formula; symmetry; expt.; method; result
Te2Se; R3m; -; r2SCAN shifted to the HSE06 gap + spin-orbit coupling; "refractive index at 589 nm (across c) 5.45; refractive index at 589 nm (along c) 6.83"
P4Sr5; Cmce, orthorhombic; -; r2SCAN+rVV10 shifted to the HSE06 gap; "refractive index at 589 nm (along a) 3.09; refractive index at 589 nm (along b) 3.14; refractive index at 589 nm (along c) 3.22"
C11H11Cl4N3OPd; P-1, triclinic; -; r2SCAN+rVV10 shifted to the HSE06 gap; "refractive index at 589 nm (at 29° from a) 1.69; refractive index at 589 nm (at 30° from b) 2.09; refractive index at 589 nm (at 53° from c) 2.12"
K3La2S6Y; C2/m, monoclinic; -; r2SCAN+rVV10 shifted to the HSE06 gap; "refractive index at 589 nm (perpendicular to the ab plane) 2.14; refractive index at 589 nm (along a) 2.28; refractive index at 589 nm (along b) 2.28"
Cs2MgCrS4; Fddd; -; r2SCAN+rVV10 shifted to the HSE06 gap; "refractive index at 589 nm (along a) 2.25; refractive index at 589 nm (along b) 2.17; refractive index at 589 nm (along c) 2.16"
Na5O5Pa; C2/m, monoclinic; -; r2SCAN shifted to the HSE06 gap; "refractive index at 589 nm (along b) 1.73; refractive index at 589 nm (along a) 1.76; refractive index at 589 nm (perpendicular to the ab plane) 1.77"
SrNbO2N; I4/mcm; -; r2SCAN shifted to the HSE06 gap; "refractive index at 589 nm (across c) 2.40; refractive index at 589 nm (along c) 4.47"
MgMn2S4; Imma, orthorhombic; -; r2SCAN shifted to the HSE06 gap; "refractive index at 589 nm (along a) 4.31; refractive index at 589 nm (along b) 3.24; refractive index at 589 nm (along c) 3.31"
Ga2O6SrTi; C2/c, monoclinic; -; r2SCAN shifted to the HSE06 gap; "refractive index at 589 nm (perpendicular to the bc plane) 1.81; refractive index at 589 nm (along b) 1.84; refractive index at 589 nm (along c) 1.90"
Ba2Cu3VS6; C2/c; -; r2SCAN shifted to the HSE06 gap; "refractive index at 589 nm (perpendicular to the bc plane) 2.99; refractive index at 589 nm (along c) 3.27; refractive index at 589 nm (along b) 3.35"
BiWSbO6; C2; -; r2SCAN shifted to the HSE06 gap; "refractive index at 589 nm (along b) 2.32; refractive index at 589 nm (at 13° from c) 2.37; refractive index at 589 nm (at 13° from a) 2.39"
CrF6InPb; P-31c, trigonal; -; r2SCAN+U shifted to the HSE06 gap; "refractive index at 589 nm (across c) 1.92; refractive index at 589 nm (along c) 1.86"
GeNiS3; Amm2, orthorhombic; -; r2SCAN+rVV10 shifted to the HSE06 gap; "refractive index at 589 nm (along a) 2.70; refractive index at 589 nm (along b) 2.69; refractive index at 589 nm (along c) 2.25"
FeKO3Rb; P-1, triclinic; -; r2SCAN+U shifted to the HSE06 gap; "refractive index at 589 nm (at 40° from b) 1.85; refractive index at 589 nm (at 54° from c) 2.17; refractive index at 589 nm (at 21° from a) 2.38"
LaO3Ti; R-3c, rhombohedral; -; r2SCAN+U shifted to the HSE06 gap; "refractive index at 589 nm (across c) 2.44; refractive index at 589 nm (along c) 2.59"
CsPF6; R-3; -; r2SCAN shifted to the HSE06 gap; "refractive index at 589 nm (across c) 1.40; refractive index at 589 nm (along c) 1.41"
AcAgCr2O8; P-3m1, trigonal; -; r2SCAN shifted to the HSE06 gap; "refractive index at 589 nm (across c) 2.29; refractive index at 589 nm (along c) 2.20"
RbTlCeF6; P42nm; -; r2SCAN shifted to the HSE06 gap; "refractive index at 589 nm (across c) 1.56; refractive index at 589 nm (along c) 1.58"
rhombohedral PbNb2O6; R3m; refractive index 2.485 (changbaiite, at 589 nm, in the basal plane), refractive index 2.485 (changbaiite (trigonal), at 589 nm, along c); r2SCAN shifted to the HSE06 gap; "refractive index at 589 nm (across c) 2.33; refractive index at 589 nm (along c) 2.42"
CaNa2PaS4; P2/m, monoclinic; -; r2SCAN shifted to the HSE06 gap; "refractive index at 589 nm (at 36° from c) 2.12; refractive index at 589 nm (along b) 2.24; refractive index at 589 nm (at 17° from a) 2.31"
Bi2Na3Se6Y; C2/m, monoclinic; -; r2SCAN+rVV10 shifted to the HSE06 gap; "refractive index at 589 nm (perpendicular to the ab plane) 2.98; refractive index at 589 nm (along a) 3.35; refractive index at 589 nm (along b) 3.36"
ordered BaCd0.5Zn0.5OTe; P3m1, trigonal; -; r2SCAN+rVV10 shifted to the HSE06 gap; "refractive index at 589 nm (across c) 2.58; refractive index at 589 nm (along c) 2.32"
C20H16Cd2N10O16; P-1, triclinic; -; r2SCAN+rVV10 shifted to the HSE06 gap; "refractive index at 589 nm (at 45° from b) 1.58; refractive index at 589 nm (at 47° from a) 2.08; refractive index at 589 nm (at 26° from c) 2.25"
CeMnRbS3; Cmcm, orthorhombic; -; r2SCAN+rVV10 shifted to the HSE06 gap; "refractive index at 589 nm (along a) 2.14; refractive index at 589 nm (along b) 1.96; refractive index at 589 nm (along c) 2.14"